{"compound": "UFe8Al4", "space_group": "C2/m", "system": "neutral antisite uranium on the iron sublattice (site 1 of 2), 26-atom cell, from the pure elements", "method": "DFT (LDA)", "remark": "doubtful: it includes the strain energy of another functional's geometry", "defect formation energy [eV]": 0.33}
{"compound": "BaSr3Zn2", "space_group": "C2/m", "system": "(110) surface, 12.8 Å film", "method": "HSEsol", "vacuum work function [eV]": 2.58}
{"compound": "ordered Ta0.25Nb0.75Fe2", "space_group": "R3m, #160", "system": "cobalt-on-iron substitution (Co_{Fe}) (site 2 of 4), 1 in 32", "method": "MACE-MPA-0 (machine-learned potential)", "energy of substitution [eV]": -0.07}
{"compound": "Ag1 Au1 Ga4 La2", "space_group": "Amm2, #38", "method": "DFT-r2SCAN", "mean atomic volume [Å³/atom]": 21.2}
{"compound": "Cs1 K1 Sn1 Zn1", "space_group": "Ama2, #40", "system": "neutral tin-site vacancy (V_{Sn}), 32-atom cell, from the pure elements", "method": "r2SCAN+rVV10", "defect formation energy [eV]": 2.18}
{"compound": "Ba1 Ca3 La2 N4", "space_group": "Pm, #6", "method": "r2SCAN+D3(BJ)", "average nearest-neighbor distance around Ca (CN = 3) [angstrom]": 2.461, "average nearest-neighbor distance around Ba (CN = 3) [angstrom]": 2.676}
{"compound": "Pb3 Se1 Sn2 Te4 (100) surface", "space_group": "Imm2, #44", "system": "8.9 Å film", "method": "DFT-HSE06", "electron affinity χ [eV]": 3.72}
{"compound": "beta-diuranium trinitride (10-11) surface", "system": "8.3 Å film", "method": "DFT (LDA)", "remark": "doubtful: it includes the strain energy of another functional's geometry", "surface energy σ [J m-2]": 1.62}